{"formula": "WHfS4", "sg": "Cmmm", "xc": "DFT (LDA)", "N(E) within ~0.2 eV of E_F [states/eV per atom]": 0.660}
{"formula": "1T-TiTe2", "case": "-2.4% biaxial strain in the (0001) plane", "xc": "r2SCAN+rVV10", "N(E) within ~0.2 eV of E_F [states/eV per atom]": 0.424, "mean Fermi velocity ⟨v_F⟩ [10⁵ m/s]": 4.349, "elastic strain energy [meV per atom]": 8.979, "mean biaxial stress (tension positive) [GPa]": -2.228}